formula	symmetry	case	experimental value	theory	remark	result
KMnS$_{2}$	C2/c, No. 15	+1.6% strain along [100], no Poisson relaxation	-	PBEsol	-	net magnetic moment μ 0.50 μB/atom
SnSi$_{5}$Ge$_{6}$	P3m1, No. 156	under biaxial strain of -3% in the (0001) plane	-	PBEsol	-	strain energy E$_{s}$ 21.36 meV atom⁻¹; mean in-plane stress σ$_{∥}$ (positive = tensile) -5.479 GPa
Ir$_{3}$Ni$_{5}$Ge$_{2}$Si$_{6}$	Pm, No. 6	under biaxial strain of +1% in the (001) plane	-	PBE	-	calculated E$_{g}$ 0.00 eV
Cs$_{2}$Rb$_{2}$Cl$_{3}$Br	P4mm, No. 99	-	-	PBEsol	doubtful: it includes the strain energy of another functional's geometry	formation energy from the elements -1.94 eV/atom
SrCaTi$_{2}$O$_{6}$	P4mm, No. 99	under biaxial strain of +3.6% in the (001) plane, other dimensions fixed	-	LDA	-	directionally averaged hole effective mass (harmonic mean) 1.474 m_0
TiV$_{2}$RuO$_{6}$	R3, No. 146	-	-	r2SCAN+rVV10	doubtful: it includes the strain energy of another functional's geometry	formation energy from the elements -2.50 eV/atom
rutile-type ZrO$_{2}$	-	under biaxial strain of +3.6% in the (001) plane	-	PBE	-	strain energy E$_{s}$ 31.02 meV atom⁻¹; mean in-plane stress σ$_{∥}$ (positive = tensile) 10.20 GPa
Mg$_{5}$AgAuZn$_{5}$	Pm, No. 6	-	-	PBEsol	-	calculated E$_{g}$ 0.00 eV
SiC	P6$_{3}$/mmc, No. 194	-	-	PBEsol+D3	doubtful: it includes the strain energy of another functional's geometry	E − E(P3m1) 720.4 meV atom⁻¹
SnZnO2	Pm	at 6 GPa	-	LDA	-	V/N 13.2 A^3/atom
Ga3PO7	R3m	-	-	HSE06	-	calculated E$_{g}$ 5.36 eV
SnGeSi$_{2}$O$_{8}$	P3, No. 143	-	-	MACE-MPA-0 (machine-learned potential)	-	V/N 18.4 A^3/atom
InAlN$_{2}$	Cm, No. 8	+1.5% axial strain in the [100] direction	Al0.5In0.5N (alloy, wurtzite, P63mc): optical gap 2.56 eV (film, sputtered on sapphire, degenerate n-type 10^20-10^21 cm-3, Burstein-Moss shifted)	HSE06+D3(BJ)	-	calculated minimum direct band gap 2.547 eV
GaAl$_{2}$N$_{3}$	C222, No. 21	at p = 5 GPa	-	LAK	-	CBM effective mass 0.39 m_0
KCuMoN$_{2}$	P-4m2, No. 115	-	-	PET-OMat-S (machine-learned potential)	-	V/N 16.6 A^3/atom
Li2ScTaIr4	R-3m	-	-	rSCAN	-	calculated E$_{g}$ 0.00 eV